Simulation summary

Zr2Rh (I4/mcm) by DFT (r2SCAN) (remark: has imaginary modes; without LO-TO splitting) → highest optical phonon frequency at Γ 201 1/cm